DFT results

Q: What does mBJ give for Pb₂LaNbO₆ [C2/m]?
A: The hole mass (harmonic mean over directions) is 0.984 m_e.

Q: What does DFT-LDA give for NiN₄H₆O₄ [C2/m] (remark: doubtful)?
A: The hole mass (harmonic mean over directions) is 6.147 m_e.

Task: estimate the DFT (r2SCAN) result for K6ZnCdH10 [I-42m] (-2% biaxial strain in the (001) plane).
Answer: hole mass (harmonic mean over directions) 2.155 m_e, energy relative to the unstrained cell 1.642 meV/atom and mean in-plane stress, positive in tension -0.638 GPa

Q: What does AM05 give for BaPb2Te3 [P-3m1] (+1% biaxial strain in the (0001) plane)?
A: The hole mass (harmonic mean over directions) is 0.303 m_e, the energy relative to the unstrained cell is 1.027 meV/atom and the mean in-plane stress, positive in tension is 0.476 GPa.

Q: What does vdW-DF-C09 give for C₂H₆O₆ [P2₁/c] (remark: doubtful)?
A: The hole mass (harmonic mean over directions) is 1.742 m_e.

Q: What does r2SCAN+D3(BJ)-ATM give for C₈H₁₂O₄ [P1̄] (8 GPa)?
A: The hole mass (harmonic mean over directions) is 1.913 m_e.

Q: What does DFT-LDA give for ordered In₀.₅Al₀.₅P₀.₅As₀.₅ [P3m1]?
A: The hole mass (harmonic mean over directions) is 0.175 m_e.

Q: What does DFT (r2SCAN) give for BaTiSe₃ [P3m1]?
A: The hole mass (harmonic mean over directions) is 0.843 m_e.

Q: What does rVV10 give for C5RuSe5 [C2/c] (at 2 GPa)?
A: The hole mass (harmonic mean over directions) is 0.969 m_e.

Q: What does DFT (r2SCAN) give for Mg₄CdHgS₆ [P2/m]?
A: The hole mass (harmonic mean over directions) is 0.639 m_e.

Q: What does HSE06+D3 give for AuNCO [Cmcm] (at 8 GPa) (remark: doubtful)?
A: The hole mass (harmonic mean over directions) is 0.480 m_e.

When CdS (phase not stated) at ambient pressure is measured, the hole mass is 0.8 m_e (weighted average).
Task: estimate the DFT (PBEsol) result for CdS [R3m] (at 4.5 GPa).
Answer: hole mass (harmonic mean over directions) 0.330 m_e

Q: What does DFT (r2SCAN) give for Ge₂ZrSnO₆ [P4/mmm] (remark: doubtful)?
A: The hole mass (harmonic mean over directions) is 1.634 m_e.

In experiments on unstrained B (β-rhombohedral, R-3m), the hole mass is 1.8 m_e.
Task: estimate the optB88-vdW result for α-B [R-3m] (+1.6% biaxial strain in the (11-20) plane).
Answer: hole mass (harmonic mean over directions) 0.308 m_e

Q: What does HSE06+D3(BJ) give for Li₂N₂C₂SO [Pm] (remark: doubtful)?
A: The hole mass (harmonic mean over directions) is 0.963 m_e.

Task: estimate the r2SCAN+rVV10 result for Hf3ZrS6Se2 [C2/m].
Answer: hole mass (harmonic mean over directions) 0.328 m_e